{"compound": "adsorbate-free W(110)", "system": "surface W atom (bonded to 10 W, and to 2 F of the adsorbate; 0.1 Å above the adsorbate-free surface's top heavy atom; one of 2 alike) beside reacted SF4 (split into S (on W) and 4 × F (on W)), surface coverage 0.88 nm⁻²", "method": "r²SCAN ΔSCF on r²SCAN+rVV10 geometries", "remark": "its lab check passed, but had no case like this; other products may be lower", "core-level W 4f7/2 binding energy (from the Fermi level, calibrated to one measured line) [eV]": 31.52, "core-level W 4f7/2 binding-energy shift (relative to the substrate's own line) [eV]": 0.13, "initial-state part of the W 4f7/2 shift (relative to the substrate's own line) [eV]": 0.30, "final-state (screening) part of the W 4f7/2 shift (relative to the substrate's own line) [eV]": -0.17}